Computed values

transition-state theory on r²SCAN+rVV10 gives the reaction Ru(acac)2(CO)2 → Ru(acac)2(CO)* + CO (Ru(acac)2(CO)2 = bis(acetylacetonato)dicarbonylruthenium) on amorphous SiO$_2$ with 4.1 OH per 100 Å² of surface (1.45 nm² cell, gas at 10 Pa) (remark: this method missed its lab check on sticking probabilities; one patch of a glass that a learned potential made; the slab has a lower form; with estimated vibrations) a log10 of net reaction events per site per second at 150 °C, disregarding competing reactions of -13.9, a log10 of net reaction events per site per second at 250 °C, disregarding competing reactions of -12.0, a log10 of net reaction events per site per second at 350 °C, disregarding competing reactions of -10.6 and a log10 of net reaction events per site per second at 450 °C, disregarding competing reactions of -9.7.

transition-state theory on r²SCAN+rVV10 gives the reaction Hf(OiPr)4 → C12H27HfO4* + H* (by C-H scission; Hf(OiPr)4 = tetraisopropoxohafnium) on bare TiSi$_2$ (C54) (001) (1.57 nm² cell, gas at 10 Pa) (remark: this method missed its lab check on sticking probabilities; assumes that the H is carried off; includes a rearrangement of the surface; the slab has a lower form; with estimated vibrations) a log10 of net reaction events per site per second at 150 °C, disregarding competing reactions of 0.9, a log10 of net reaction events per site per second at 250 °C, disregarding competing reactions of 3.0, a log10 of net reaction events per site per second at 350 °C, disregarding competing reactions of 3.9 and a log10 of net reaction events per site per second at 450 °C, disregarding competing reactions of 4.0.

transition-state theory on optB88-vdW//r²SCAN+rVV10 predicts that the reaction Hf(NEtMe)4 → C12H31HfN4* + H* (by C-H scission; Hf(NEtMe)4 = tetrakis(ethylmethylamido)hafnium) at a full inhibitor layer of butylphosphonic acid (bound by BuPO3H2 → PC4H10O3* + ½ H2; 5.7 per nm²), less one molecule per cell, on Ru (0001), bare (1.57 nm² cell, gas at 10 Pa) (remark: not checked against measurements; from a constrained structure, not a true saddle; the final products' energy is unknown; the reference layer relaxed to a lower form; with estimated vibrations) has a log10 of net reaction events per site per second at 150 °C, disregarding competing reactions of -39.0, a log10 of net reaction events per site per second at 250 °C, disregarding competing reactions of -32.9 and a log10 of net reaction events per site per second at 350 °C, disregarding competing reactions of -28.7.

transition-state theory on optB88-vdW//r²SCAN+rVV10 gives the reaction Ru(CO)3(tmm·H)* + H2 → RuH(CO)3(tmm·H)* + H* (with that H on an atom that held the fragment, and then RuC7H8O3 leaves to the gas) on amorphous Ta$_2$O$_5$ surface with 4.7 OH groups per nm² after Ru(tmm)(CO)$_3$ reacts with O-H* to form O-Ru(CO)$_3$(tmm·H)* (1.27 nm² cell, gas at 10 Pa) (remark: not checked against measurements; an upper limit; one patch of a glass that a learned potential made; the slab has a lower form) a log10 of net reaction events per site per second at 150 °C, disregarding competing reactions of -6.2, a log10 of net reaction events per site per second at 250 °C, disregarding competing reactions of -4.3, a log10 of net reaction events per site per second at 350 °C, disregarding competing reactions of -3.0 and a log10 of net reaction events per site per second at 450 °C, disregarding competing reactions of -2.0.

transition-state theory on rev-vdW-DF2//r²SCAN+rVV10 predicts that the reaction Ru(tmm)(CO)3 → Ru(tmm)(CO)2* + CO* (Ru(tmm)(CO)3 = tricarbonyl(trimethylenemethane)ruthenium) at a full inhibitor layer of aniline (bound by aniline → aniline*; 1.8 per nm²), less one molecule per cell, on Pt (111), bare (1.67 nm² cell, gas at 10 Pa) (remark: not checked against measurements; the product can fall back, so it assumes a further step that takes 1 s; with estimated vibrations) has a log10 of net reaction events per site per second at 150 °C, disregarding competing reactions of 2.4, a log10 of net reaction events per site per second at 250 °C, disregarding competing reactions of 2.2 and a log10 of net reaction events per site per second at 350 °C, disregarding competing reactions of 2.1.

transition-state theory on r²SCAN+rVV10 gives the reaction O-H* + Mo(NtBu)2(NMe2)2 → O-Mo(NtBu)2(NMe2)* + HNMe2 (Mo(NtBu)2(NMe2)2 = bis(tert-butylimido)bis(dimethylamido)molybdenum) on Cu$_2$O(100) with 5.6 bridging OH per 100 Å² (model for the native oxide on copper) (1.43 nm² cell, gas at 10 Pa) (remark: this method missed its lab check on sticking probabilities) a log10 of net reaction events per site per second at 150 °C, disregarding competing reactions of 4.1, a log10 of net reaction events per site per second at 250 °C, disregarding competing reactions of 3.5, a log10 of net reaction events per site per second at 350 °C, disregarding competing reactions of 2.0 and a log10 of net reaction events per site per second at 450 °C, disregarding competing reactions of 0.9.

transition-state theory on ωB97M-V//r²SCAN+rVV10 predicts that the reaction C5H7O2* + H* → Hacac at a full inhibitor layer of acetylacetone (enol) (bound by Hacac + OH* → C5H7O2* + H2O; 3.0 per nm²) on hydroxylated m-ZrO$_2$($\bar{1}$11), bridging OH coverage 4.5 nm⁻² (1.33 nm² cell) (remark: r2SCAN+rVV10 missed its lab check on layers' densities and losses; a higher saddle may lie on the way; from a constrained structure, not a true saddle; the loss may only thin the layer; with estimated vibrations) has a log10 of net reaction events per site per second at 150 °C, disregarding competing reactions of -23.3, a log10 of net reaction events per site per second at 250 °C, disregarding competing reactions of -16.3, a log10 of net reaction events per site per second at 350 °C, disregarding competing reactions of -11.5 and a log10 of net reaction events per site per second at 450 °C, disregarding competing reactions of -8.0.

transition-state theory on optB88-vdW//r²SCAN+rVV10 predicts that the reaction [C2H5O]* + MoO2Cl2 → Cl* + [C2H5O]MoO2Cl at a full inhibitor layer of ethanol (bound by EtOH + OH* → C2H5O* + H2O; 5.4 per nm²) on amorphous Al$_2$O$_3$ with 7.2 OH per 100 Å² of surface (1.11 nm² cell, gas at 10 Pa) (remark: not checked against measurements; an unconfirmed saddle; one patch of a glass that a learned potential made; the separated products may be too high; the slab has a lower form; with estimated vibrations) has a log10 of net reaction events per site per second at 250 °C, disregarding competing reactions of 4.1, a log10 of net reaction events per site per second at 400 °C, disregarding competing reactions of 3.4 and a log10 of net reaction events per site per second at 550 °C, disregarding competing reactions of 2.7.